First-principles data

Crystal	Space group	Case	Functional	Result
ordered Ga0.5Al0.5S	Pnma, no. 62	-	HSE	calculated lowest direct band-gap energy E_dir 2.415 eV
ZrPtSSe3	P3m1	+2.25% biaxial strain in the (0001) plane, other dimensions held	r2SCAN+D3(BJ)	calculated lowest direct band-gap energy E_dir 0.846 eV
SbSO	I4/mmm	-	r²SCAN	volume 17.5 Å³/atom
GaAl2As2Sb	I-4m2, no. 119	-	evGW@r2SCAN	calculated lowest direct band-gap energy E_dir 2.125 eV